DFT results

Q: What does DFT (PBEsol) give for Zn₂ScSbO₆ (No. 146)?
A: The cell volume per atom is 11.1 Å3/atom.

Q: What does DFT (PBEsol) give for CuAgCs₂Br₆ (No. 139) (+3% equibiaxial strain in (001))?
A: The cell volume per atom is 31.7 Å3/atom.

Task: estimate the DFT (LDA) result for post-aragonite calcium carbonate (under 2 GPa) (remark: doubtful).
Answer: me* 1.88 m_0

Q: What does AM05 give for Cr3GaC2 (P63/mmc)?
A: The density of states within about 0.4 eV of the Fermi energy is 0.997 states/eV per atom, the near-EF spin polarization is 15.30 % and the largest on-site spin moment is 1.159 μ_B.